With r²SCAN, Reuss's bound at 300 K, we obtain for rhombohedral Nb3 O6 Ti1 [R-3, rhombohedral] a r2SCAN-calculated K_Reuss at room temperature of 159.3 GPa.
With r²SCAN, we obtain for orthorhombic Cu6 Ga6 Zr1 [Immm, orthorhombic] a current spin polarization P (majority minus minority) of 0.00 %, a minimum plasma frequency over all directions of 4.85 eV, a largest plasma energy ħω_p along any direction of 5.23 eV, a product of bulk resistivity and electron mean free path of 16.3 10⁻¹⁶ Ω m², a resistivity times electron mean free path along the axis where the product is smallest of 15.1 10⁻¹⁶ Ω m² and a resistivity–mean free path product along the least favorable axis of 17.6 10⁻¹⁶ Ω m².
Calculations on C54 titanium disilicide [Fddd, orthorhombic] (spin-orbit: if heavy) with phonons alone in r²SCAN, at 300 K yield a ρph(300 K) from r2SCAN with any SOC correction of 11.15 μΩ-cm and a conduction-electron mean free path at room temperature calculated with r2SCAN plus any correction for spin-orbit interaction of 12.1 nm.
Calculations on cubic Ba1 Ca1 Ir4 [F-43m, cubic] with r²SCAN yield a maximum on-site magnetic moment of 0.26 Bohr magnetons, a saturation magnetization of 0.10 T, a magnitude of the spin polarisation of the Fermi-level density of states of 5 % and an energy of the lowest non-ferromagnetic order relative to the ferromagnetic state of 6 meV per magnetic atom.
With r²SCAN+rVV10, we obtain for tetragonal Bi2 K3 Na3 [P-4m2, tetragonal] a net spin moment of 0.00 μ_B/atom.
Calculations on triclinic Cu7 La8 O19 [P-1, triclinic] with r²SCAN+U yield a modulus of elasticity in shear of 65 GPa and a Young's modulus E of 170 GPa.
With r²SCAN, we obtain for Ag2ZnGeSe4 [I-4] a mean atomic volume of 24.8 Å3/atom.
With G₀W₀@r²SCAN, we obtain for hexagonal niobium monosulfide (NbS) [P-6m2, hexagonal] a G0W0 electron lifetime at 2 eV of 4.7 fs, an inelastic mean free path of electrons at 2 eV from one-shot GW of 2.0 nm, an inelastic mean free path of electrons at 5 eV from one-shot GW of 0.9 nm, a G0W0 quasiparticle lifetime of holes 2 eV below the Fermi level of 8.2 fs and a hole λ_inel (2 eV, G₀W₀) of 2.6 nm.